Calculated properties

DFT-PBEsol predicts that Ga3Co4Ge (P4/mmm) has a D(E) averaged from about 0.4 eV below to about 0.4 eV above EF of 0.590 states/eV per atom and a maximum atom-resolved spin moment of 0.569 μ_B.